We ran HSE06 on interstitial F next to interstitial O in 4H-SiC in P63mc (4H polytype, charge 0, spin 1/2, about Cs symmetry, nucleus: Si with 4 C at 1.88 to 1.91 Å, 4.6 Å from the atom with the most spin) (remark: this charge is never the stable one) and found that its atomic spin population (Voronoi partitioning) is 0.024 electrons, its atomic s spin population ρs (PAW sphere) is 0.003 electrons, its PAW-sphere p spin population of the atom is 0.013 electrons and its d-orbital spin population in the atom's PAW sphere is 0.002 electrons. We ran PBEsol on HSE06 geometries on a platinum–hydrogen defect pair (Pt_Si–H_i) in diamond cubic Si (charge 0, spin 1/2, about Cs symmetry, nucleus: Si with 4 Si at 2.35 to 2.36 Å, 5.94 Å from the atom with the most spin, mean of 2 alike) and found that its atomic spin population (Voronoi partitioning) is 0.032 electrons.